When a shorted capacitor of wurtzite GaN (0001) between N-ended TiN(111) electrodes (8 cation planes thick, rock-salt TiN strained to fit the film, abrupt single-domain model) is calculated with RPBE on r2SCAN+rVV10 geometries (remark: not checked against measurements; the electrode is strained by up to 6.6%; an electrode reconstructed; sensitive to the k-mesh), the electric field across the film thickness (negative when opposing the polarisation) is -0.5 MV/cm.

We ran PBEsol on r2SCAN+rVV10 geometries on a short-circuited SrIrO3/PbTiO3/SrIrO3 (001) capacitor with a tetragonal P4mm film and SrO-terminated electrodes (17 cation planes with TiO2 outermost, SrIrO3 (Pm-3m perovskite) strained to the film's in-plane cell, sharp-interface monodomain model) (remark: not checked against measurements; carriers spilled into the film in r2SCAN+rVV10, so barriers and fields reflect a pinned band edge, not the interface) and found that its electric field across the film thickness (negative when opposing the polarisation) is -3.9 MV/cm.

When a TiN(111)/t-Hf0.5Zr0.5O2(100)/TiN(111) capacitor (P42/nmc film, Ti-terminated electrodes) under short-circuit boundary conditions (8 cation planes thick, ordered alloy, clamped to the polar phase's lattice, pseudocubic indices, fourfold axis in the plane along the polar phase's long axis, rock-salt TiN strained to fit the film, abrupt single-domain model) is calculated with LDA on r2SCAN+rVV10 geometries (remark: not checked against measurements), the OOP electric field magnitude in the film is 0.0 MV/cm.

When a short-circuited SrRuO3/BaTiO3/SrRuO3 (001) capacitor with a tetragonal P4mm film and SrO-terminated electrodes (17 cation planes thick, ending in TiO2, cubic perovskite SrRuO3 strained to fit the film, abrupt single-domain model, with Hf in place of all the outermost cations at its top interface, polarized away from the top interface) is calculated with TASK on r2SCAN+rVV10 geometries (remark: not checked against measurements), the electric field across the film thickness (negative when opposing the polarisation) is -2.4 MV/cm.